Computed values

compound  symmetry  functional  calculated band gap [eV]
monoclinic RhAgP₂Se₆  C2/c  GW (G0W0 from r2SCAN)  1.90